{"compound": "AgZn5", "space_group": "Cmmm", "method": "PBEsol+D3(BJ)", "remark": "doubtful: it includes the strain energy of another functional's geometry", "total energy with respect to the P-62m structure [meV atom⁻¹]": 47.03}
{"compound": "Ca2In", "space_group": "Cmcm", "method": "DFT (LDA)", "remark": "doubtful: it includes the strain energy of another functional's geometry", "total energy with respect to the P-62m structure [meV atom⁻¹]": 68.76}
{"compound": "ZrRuSi", "space_group": "#11", "method": "PET-MAD-S 1.6 (machine-learned potential)", "total energy with respect to the P-62m structure [meV atom⁻¹]": 64.32}
{"compound": "CoNiAs", "space_group": "#129", "method": "MACE-MPA-0 (machine-learned potential)", "total energy with respect to the P-62m structure [meV atom⁻¹]": -38.04}
{"compound": "KS", "space_group": "P63/mmc", "system": "started as NiAs type", "method": "DFT (LDA)", "remark": "doubtful: it includes the strain energy of another functional's geometry", "total energy with respect to the P-62m structure [meV atom⁻¹]": 579.5}
{"compound": "LiNi5", "space_group": "#155", "method": "RPA@PBEsol", "remark": "doubtful: it includes the strain energy of another functional's geometry", "total energy with respect to the P-62m structure [meV atom⁻¹]": -6.57}
{"compound": "BaSb", "space_group": "Fm-3m", "method": "PET-MAD-S 1.6 (machine-learned potential)", "total energy with respect to the P-62m structure [meV atom⁻¹]": 311.1}
{"compound": "HfRuGe", "space_group": "#62", "method": "r2SCAN-L", "remark": "doubtful: it includes the strain energy of another functional's geometry", "total energy with respect to the P-62m structure [meV atom⁻¹]": 48.66}
{"compound": "GdRhGa", "space_group": "#12", "method": "DFT-r2SCAN", "remark": "doubtful: it includes the strain energy of another functional's geometry", "total energy with respect to the P-62m structure [meV atom⁻¹]": 67.16}
{"compound": "ZrIrSi", "space_group": "#11", "method": "PET-OMAD-S (machine-learned potential)", "total energy with respect to the P-62m structure [meV atom⁻¹]": -12.42}
{"compound": "TiCoGe", "space_group": "#194", "method": "WC", "remark": "doubtful: it includes the strain energy of another functional's geometry", "total energy with respect to the P-62m structure [meV atom⁻¹]": 53.40}
{"compound": "ScAuSn", "space_group": "#187", "method": "revTPSS", "remark": "doubtful: it includes the strain energy of another functional's geometry", "total energy with respect to the P-62m structure [meV atom⁻¹]": -13.15}